r2SCAN with spin–orbit coupling run on ZnS (P3m1), electrons finished: Seebeck coefficient at 900 K (doping 1e+18 per cm³) = -429 μV/K, Seebeck coefficient at 900 K (doping 1e+19 per cm³) = -236 μV/K, Seebeck coefficient at 900 K (doping 1e+20 per cm³) = -88 μV/K
r2SCAN with spin–orbit coupling run on CuSnSbSe3 (P2_1/m), electron carriers (remark: The undoped crystal's own electrons and holes change the coefficient by 10 μV/K or more up to 10¹⁹ per cm³ at 600 K and up to 10²⁰ at 900 K, and the second set's often at heavier doping and lower temperature too. Those values hang on the gap, and on giving electrons and holes the same relaxation time. r2SCAN usually makes a gap too narrow. HSE06 gives these bands a gap of 0.66 eV) finished: Seebeck coefficient at 900 K (doping 1e+18 per cm³) = -38 μV/K
r2SCAN with spin–orbit coupling run on Bi2Sb2Te3Se3 (R3m), electron carriers (remark: The undoped crystal's own electrons and holes change the coefficient by 10 μV/K or more up to 10¹⁹ per cm³ at 300 K, up to 10¹⁹ at 600 K and up to 10²⁰ at 900 K, and the second set's often at heavier doping and lower temperature too. Those values, of which some even have their sign reversed, hang on the gap, and on giving electrons and holes the same relaxation time. r2SCAN usually makes a gap too narrow. HSE06 gives these bands a gap of 0.06 eV) finished: Seebeck coefficient at 900 K (doping 1e+18 per cm³) = 31 μV/K, Seebeck coefficient at 900 K (doping 1e+19 per cm³) = 10 μV/K
HSE06 with spin–orbit coupling run on La2Pd2O5 (P42/m), holes (remark: The holes are so heavy that they may hop rather than move in bands, which the calculation assumes) finished: Seebeck coefficient at 900 K (doping 1e+18 per cm³) = 820 μV/K, Seebeck coefficient at 900 K (doping 1e+19 per cm³) = 622 μV/K, Seebeck coefficient at 900 K (doping 1e+20 per cm³) = 424 μV/K, Seebeck coefficient at 900 K (doping 1e+21 per cm³) = 227 μV/K
HSE06 with spin–orbit coupling run on fergusonite LuTaO4 (C2/c), hole carriers finished: Seebeck coefficient at 900 K (doping 1e+18 per cm³) = 792 μV/K, Seebeck coefficient at 900 K (doping 1e+19 per cm³) = 593 μV/K, Seebeck coefficient at 900 K (doping 1e+20 per cm³) = 396 μV/K, Seebeck coefficient at 900 K (doping 1e+21 per cm³) = 210 μV/K
r2SCAN with spin–orbit coupling run on Bi2Ge3Te6 (R3m), electrons (remark: The undoped crystal's own electrons and holes change the coefficient by 10 μV/K or more up to 10²⁰ per cm³ at 300 K, up to 10²⁰ at 600 K and up to 10²¹ at 900 K, and the second set's often at heavier doping and lower temperature too. Those values hang on the overlap, and on giving electrons and holes the same relaxation time. r2SCAN can close a real gap. HSE06 gives these bands no gap) finished: Seebeck coefficient at 900 K (doping 1e+18 per cm³) = -20 μV/K, Seebeck coefficient at 900 K (doping 1e+19 per cm³) = -22 μV/K, Seebeck coefficient at 900 K (doping 1e+20 per cm³) = -37 μV/K
r2SCAN with spin–orbit coupling run on BiSbTe3 (P2/m), hole carriers (remark: The undoped crystal's own electrons and holes change the coefficient by 10 μV/K or more up to 10¹⁹ per cm³ at 300 K, up to 10²⁰ at 600 K and up to 10²⁰ at 900 K, and the second set's often at heavier doping and lower temperature too. Those values hang on the gap, and on giving electrons and holes the same relaxation time. r2SCAN usually makes a gap too narrow. HSE06 gives these bands a gap of 0.12 eV) finished: Seebeck coefficient at 900 K (doping 1e+21 per cm³) = 99 μV/K
r2SCAN with spin–orbit coupling run on Pb5I2F8 (R3m), holes finished: Seebeck coefficient at 900 K (doping 1e+18 per cm³) = 620 μV/K, Seebeck coefficient at 900 K (doping 1e+19 per cm³) = 423 μV/K, Seebeck coefficient at 900 K (doping 1e+20 per cm³) = 234 μV/K, Seebeck coefficient at 900 K (doping 1e+21 per cm³) = 115 μV/K
HSE06 with spin–orbit coupling run on LaF3 (P63/mmc), electrons (remark: The electrons are so heavy that they may hop rather than move in bands, which the calculation assumes) finished: Seebeck coefficient at 900 K (doping 1e+19 per cm³) = -735 μV/K, Seebeck coefficient at 900 K (doping 1e+20 per cm³) = -536 μV/K, Seebeck coefficient at 900 K (doping 1e+21 per cm³) = -339 μV/K
HSE06 with spin–orbit coupling run on GaC4N2H4Cl3 (C2/c), hole carriers finished: Seebeck coefficient at 900 K (doping 1e+18 per cm³) = 837 μV/K, Seebeck coefficient at 900 K (doping 1e+19 per cm³) = 639 μV/K, Seebeck coefficient at 900 K (doping 1e+20 per cm³) = 440 μV/K, Seebeck coefficient at 900 K (doping 1e+21 per cm³) = 242 μV/K
HSE06 with spin–orbit coupling run on YPtGe2 (Immm), electron carriers finished: Seebeck coefficient at 900 K (doping 1e+21 per cm³) = 9 μV/K
HSE06 with spin–orbit coupling run on NaNiIO6 (P312), holes (remark: The holes are so heavy that they may hop rather than move in bands, which the calculation assumes) finished: Seebeck coefficient at 900 K (doping 1e+18 per cm³) = 895 μV/K, Seebeck coefficient at 900 K (doping 1e+19 per cm³) = 697 μV/K, Seebeck coefficient at 900 K (doping 1e+20 per cm³) = 498 μV/K, Seebeck coefficient at 900 K (doping 1e+21 per cm³) = 300 μV/K
HSE06 with spin–orbit coupling run on ZnBeTe2 (I-42d), electron carriers finished: Seebeck coefficient at 900 K (doping 1e+18 per cm³) = -667 μV/K, Seebeck coefficient at 900 K (doping 1e+19 per cm³) = -470 μV/K, Seebeck coefficient at 900 K (doping 1e+20 per cm³) = -284 μV/K, Seebeck coefficient at 900 K (doping 1e+21 per cm³) = -142 μV/K
HSE06 with spin–orbit coupling run on alpha-BaZrF6, hole carriers (remark: The holes are so heavy that they may hop rather than move in bands, which the calculation assumes) finished: Seebeck coefficient at 900 K (doping 1e+18 per cm³) = 876 μV/K, Seebeck coefficient at 900 K (doping 1e+19 per cm³) = 678 μV/K, Seebeck coefficient at 900 K (doping 1e+20 per cm³) = 479 μV/K, Seebeck coefficient at 900 K (doping 1e+21 per cm³) = 282 μV/K
r2SCAN with spin–orbit coupling run on TiGeTe6 (C2/m), hole carriers (remark: The undoped crystal's own electrons and holes change the coefficient by 10 μV/K or more up to 10¹⁹ per cm³ at 600 K and up to 10²⁰ at 900 K, and the second set's often at heavier doping and lower temperature too. Those values, of which some even have their sign reversed, hang on the gap, and on giving electrons and holes the same relaxation time. r2SCAN usually makes a gap too narrow. HSE06 gives these bands a gap of 0.48 eV) finished: Seebeck coefficient at 900 K (doping 1e+18 per cm³) = -8 μV/K
HSE06 with spin–orbit coupling run on Ba3InB9O18 (P6_3/m), electron carriers finished: Seebeck coefficient at 900 K (doping 1e+21 per cm³) = -34 μV/K